Calculated properties

| compound | theory | density of states within about 0.4 eV of the Fermi level [states/eV per atom] | spin polarisation near the Fermi level [%] | largest spin moment on one atom [μB] |
|---|---|---|---|---|
| wolframite-type MoFeO4 | r²SCAN | 0.423 | -99.61 | 3.812 |